{"formula": "amorphous InGaZnO4 of low density (5.24 g/cm³)", "case": "H atom (neighbours Zn at 1.68 Å (which has 2 O), In at 1.90 Å (4 O); nearest O at 2.78 and 2.80 Å) at an O vacancy holding one H (charge 0; as H on metal; the missing O was bonded to 1 In and 2 Zn; nearest metals Zn at 1.9 Å, In at 2.4 Å, Zn at 2.9 Å, Ga at 3.1 Å and Ga at 3.4 Å)", "xc": "LAK on r2SCAN geometries", "remark": "a learned potential made the glass; the structure isn't a minimum in HSE06; this form is never the stable one in HSE06", "net s spin on the atom (in its PAW sphere) [electrons]": 0.011}
{"formula": "rock salt AlN with Zn on 25% of the cation sites and Si on 25% of the cation sites", "case": "stress-free, one quasi-random Al24Zn12Si12N48 cell", "xc": "HSE06 on r2SCAN+rVV10 geometries", "remark": "the same calculation in r2SCAN+rVV10 missed its lab check", "energy relative to the wurtzite phase [meV per formula unit]": 563.5}
{"formula": "orthorhombic FeAl₆", "sg": "Cmcm", "case": "after r2SCAN structural relaxation, unit cell with b < a < c", "xc": "DFT (PBEsol)", "mean Fermi velocity [×10⁵ m/s]": 4.68}
{"formula": "polar orthorhombic (Pca21) Hf0.5Zr0.5O2 with Zn on 6.25% of the cation sites and compensating vacancies on 3.12% of the O sites", "case": "stress-free, one quasi-random Hf15Zr15Zn2O62 cell", "xc": "DFT (r2SCAN)", "remark": "not checked against measurements", "mean optical permittivity": 4.79}
{"formula": "Si(100)-p(2×2) (clean, buckled dimers)", "case": "Mo atom (in ClMoO2; bonded to 2 O and Cl, and to Si of the surface) of the adsorbed product of the step MoO2Cl2 → MoO2Cl* + Cl*, adsorbed at an areal density of 0.85/nm²", "xc": "r2SCAN on r2SCAN+rVV10 geometries", "remark": "the product may have lower forms", "Bader charge of Mo (ground state) [e]": 1.79, "local spin moment of Mo (ground state) [μB]": -0.75}
{"formula": "H-transfer step from adsorbed CH₃CC to the Ru(10-15) surface, CH₃CC* → CH₂CC* + H*", "xc": "rev-vdW-DF2", "C-H distance in the transition state (breaking bond) [Å]": 1.52, "magnitude of the transition state's imaginary frequency (rigid slab) [cm-1]": 893, "net Bader charge on the adsorbate in the transition state [e]": -0.80, "zero-point correction to the forward barrier [eV]": -0.13}
{"formula": "gaseous BMe2Br", "case": "name: bromodimethylborane", "xc": "ωB97M-V//ωB97X-D3(BJ)", "vertical ionization energy [eV]": 10.19, "adiabatic ionization energy [eV]": 10.03}
{"formula": "sinoite (disilicon dinitride oxide)", "case": "(O_N + V_Si) complex, charge 0, spin 1/2, about C1 symmetry, nucleus: Si with 2 O at 1.66 to 1.78 Å and 3 N at 1.81 to 1.94 Å, part of the defect, 1.93 Å from the atom with the most spin", "xc": "hybrid DFT (HSE06)", "remark": "the isotropic part lacks core polarization", "isotropic ²⁹Si hyperfine coupling a [MHz]": 11.0, "axial ²⁹Si hyperfine coupling b (A∥ = a + 2b) [MHz]": -1.01}